Calculated properties

KNa2InCl6 in R-3 was studied in PET-OMAD-S+D3(BJ) (machine-learned potential), where its shear modulus (Hill average) equals 10.79 GPa, its Young's modulus (Hill average) equals 28.00 GPa, its elastic constant C11 equals 34.76 GPa, its elastic constant C12 equals 17.73 GPa, its elastic constant C13 equals 15.28 GPa and its elastic constant C33 equals 42.28 GPa.
Within PET-MAD-S 1.6+D3(BJ) (machine-learned potential), PCl₃ in P6₃, no. 173 (pressure: 1 GPa) is found to have a lowest optical phonon at the zone centre (negative if imaginary) of 58.98 cm⁻¹.
PtNO2F6 in Cmmm (at 1.5 GPa) was studied in optB86b-vdW, where its magnetic moment equals 0.10 μB per atom.
CdZn2Se2Te in P3m1 was studied in r2SCAN, where its density equals 5.502 g/cm³, its mean distance to the nearest neighbour equals 2.538 Å, its lattice constant a equals 4.195 Å, its lattice constant c equals 10.47 Å and its mean distance from the Cd site to its 4 nearest neighbours equals 2.719 Å.
ordered Cd₀.₂₅Hg₀.₇₅Te in I4̄2m, no. 121 ([001]–[110] shear strain: +6.75%) was studied in PET-OMat-S (machine-learned potential), where its energy relative to the unstrained cell equals 10.64 meV/atom and its shear stress equals 1.330 GPa.
Within OFR2, SrCa3O4 in Pm-3m is found to have a formation energy of -2.95 eV per atom.
Within PBEsol, Pb₂W₄La₂SiGeC₂ in I4mm, no. 107 is found to have a formation energy of -0.12 eV per atom.
Within HSE06, GaAl₅As₆ (gallium aluminum arsenide) in P4̄m2, no. 115 (lattice fixed to that of GaAl₅P₆) is found to have a calculated smallest direct gap of 1.904 eV.